Computed values

IGZO (P2/m), N interstitial defect, Ga and Zn ordered in rows, charge +1, spin 1, about Cs symmetry, nucleus: O with 1 Zn at 2.00 Å and 3 In at 2.14 to 2.17 Å, 2.84 Å from the atom with the most spin, mean of 2 alike by r²SCAN on HSE06 geometries (remark: this charge is never the stable one) => e²qQ/h for ¹⁷O 0.89 MHz, Voronoi spin population of the atom 0.030 electrons
alpha-quartz silicon dioxide (P3₂21), Mg at the Si position, charge -1, spin 1/2, about C1 symmetry, nucleus: O with 2 Si at 1.61 to 1.62 Å, 2.58 Å from the atom with the most spin by r²SCAN on HSE06 geometries (remark: HSE06, which gave the structure, may spread the hole too far) => e²qQ/h for ¹⁷O -5.00 MHz, Voronoi spin population of the atom 0.054 electrons
bixbyite In2O3 (Ia-3), Cu on In's site, charge -1, spin 1/2, on the In site with 6 O at a mean 2.19 Å, about C2 symmetry, nucleus: O with 3 In at 2.07 to 2.14 Å, 2.43 Å from the atom with the most spin, mean of 2 alike by PBEsol on HSE06 geometries (remark: the sign means little, as η is near 1) => e²qQ/h for ¹⁷O 2.07 MHz
monoclinic zirconium dioxide (P2₁/c), Fe at the Zr position, charge 0, spin 2, about C1 symmetry, nucleus: O with 1 Fe at 2.02 Å and 3 Zr at 2.19 to 2.54 Å, 2.02 Å from the atom with the most spin by r²SCAN on HSE06 geometries (remark: the ground state is unsure) => e²qQ/h for ¹⁷O -4.02 MHz, Voronoi spin population of the atom 0.031 electrons
tetragonal germania, Al at the Ge position, charge 0, spin 1/2, about Cs symmetry, nucleus: O with 3 Ge at 1.87 to 1.93 Å, 2.65 Å from the atom with the most spin, mean of 2 alike by r²SCAN on HSE06 geometries => e²qQ/h for ¹⁷O 7.28 MHz, Voronoi spin population of the atom 0.025 electrons
monoclinic hafnia (P2₁/c), Al–F complex (Al(Hf)–Fᵢ), charge -1, spin 1/2, about C1 symmetry, nucleus: O with 3 Hf at 2.06 to 2.13 Å, 2.49 Å from the atom with the most spin by DD-PBE0 on HSE06 geometries (remark: this charge is never the stable one; the sign means little, as η is near 1) => e²qQ/h for ¹⁷O -1.04 MHz
B4 zinc(II) oxide, C at the O position, charge 0, spin 1, about C1 symmetry, nucleus: O with 4 Zn at 1.98 to 2.01 Å, 3.15 Å from the atom with the most spin by r²SCAN on HSE06 geometries (remark: the sign means little, as η is near 1) => e²qQ/h for ¹⁷O -0.30 MHz
β-gallium(III) oxide (C2/m), Ni at the Ga position, charge 0, spin 1/2, on the Ga site with 6 O at a mean 2.00 Å, about C1 symmetry, nucleus: O with 3 Ga at 1.88 to 2.12 Å and 1 Ni at 1.97 Å, 1.97 Å from the atom with the most spin by r²SCAN on HSE06 geometries => e²qQ/h for ¹⁷O -3.03 MHz, Voronoi spin population of the atom -0.003 electrons
sapphire (aluminum oxide), C–H complex (C(O)–Hᵢ), charge 0, spin 1/2, about C1 symmetry, nucleus: O with 4 Al at 1.84 to 2.04 Å, 2.59 Å from the atom with the most spin by r²SCAN on HSE06 geometries => e²qQ/h for ¹⁷O 2.05 MHz, Voronoi spin population of the atom 0.043 electrons
anatase TiO2 (I41/amd), Fe on Ti's site, charge +2, spin 2, about Cs symmetry, nucleus: O with 1 Fe at 1.84 Å and 2 Ti at 1.98 Å, 1.84 Å from the atom with the most spin by r²SCAN on HSE06 geometries (remark: a lower, rearranged state exists) => e²qQ/h for ¹⁷O -4.30 MHz, Voronoi spin population of the atom 0.061 electrons
hexagonal La2O3 (P-3m1), F on O's site, charge 0, spin 1/2, on the O site with 6 La at a mean 2.73 Å, about C3v symmetry, nucleus: O with 4 La at 2.33 to 2.46 Å, 2.46 Å from the atom with the most spin, mean of 3 alike by r²SCAN on HSE06 geometries (remark: this charge is never the stable one; the defect's images may have set the spin's place; the sign means little, as η is near 1) => e²qQ/h for ¹⁷O 0.95 MHz
cubic yttria, vacant Y site, charge +1, spin 1, on the Y site with 6 O at a mean 2.28 Å, about C1 symmetry, nucleus: O with 3 Y at 2.15 to 2.23 Å, 3.14 Å from the atom with the most spin by r²SCAN on HSE06 geometries (remark: the state is in doubt; the sign means little, as η is near 1) => e²qQ/h for ¹⁷O 1.49 MHz
hafnon (hafnium orthosilicate), Al at the Si position, charge 0, spin 1/2, about Cs symmetry, nucleus: O with 1 Si at 1.63 Å and 2 Hf at 2.11 to 2.30 Å, 2.79 Å from the atom with the most spin, mean of 2 alike by r²SCAN on HSE06 geometries (remark: a lower, rearranged state exists) => e²qQ/h for ¹⁷O 2.57 MHz, Voronoi spin population of the atom 0.036 electrons
beta-silicon nitride, C–O complex (C(Si)–O(N)), charge 0, spin 1/2, on the N site with 3 Si at a mean 1.73 Å, about Cs symmetry, nucleus: O with 2 Si at 1.64 Å, part of the defect, 2.79 Å from the atom with the most spin by r²SCAN on HSE06 geometries => e²qQ/h for ¹⁷O -5.51 MHz, Voronoi spin population of the atom 0.001 electrons